When Mo substituting for Ta in B-Ta2O5 (doped with 25% molybdenum) is calculated with PBEsol+DMFT, the largest paramagnetic-state d-shell local moment at long times is 0.853 μ_B and the maximum instantaneous local moment of a d shell is 1.640 μ_B.
When the (100) tetragonal Rb2TiCl4Br2 surface [I4/mmm, tetragonal] (14.3 Å thick film) is calculated with MS-PBEl, the VBM depth below vacuum is 6.84 eV.
We ran HSEsol+SOC on a nanosheet of SnPt3S2Se6 (remark: doubtful) and found that its electron affinity (EA) is 4.46 eV.
We ran MVS on the (110) tetragonal VRuCoGa surface [P4mm, tetragonal] (8.4 Å thick film) (remark: doubtful) and found that its vacuum work function is 4.78 eV.
We ran DFT-r2SCAN on Zr substituting for Mn in MnGaGe [P4/nmm] (1 in 8) and found that its a is 4.054 Å, its c lattice constant is 6.018 Å, its mean dopant-site bond length (CN = 12) is 2.820 Å and its relative variation of the volume per atom is 3.376 %.
When the (11-20) trigonal PdCo2NiGe2 surface [P3m1, trigonal] (8.0 Å thick film) is calculated with EV93, the near-Fermi-level density of states (DOS, window half-width ≈ 0.2 eV) is 0.726 states/eV per atom, the spin polarization around the Fermi energy is -28.86 % and the maximum spin magnetic moment on a single atom is 1.362 μ_B.
When the (110) orthorhombic SnGe2Se2Te surface [Cmc2_1, orthorhombic] (17.1 Å thick film) is calculated with TPSS (remark: doubtful: it includes the strain energy of another functional's geometry), the E_surf is 0.06 J m⁻².
When Sc4SbS2 [P21/m] is calculated with DFT-r2SCAN, the a is 3.815 Å, the unit-cell edge length b is 12.36 Å and the c lattice constant is 6.354 Å.